{"compound": "clean Mo Σ3(111) GB", "method": "PET-MAD (a learned potential)", "γ_GB [J/m2]": 1.80, "excess volume [Å]": 0.205}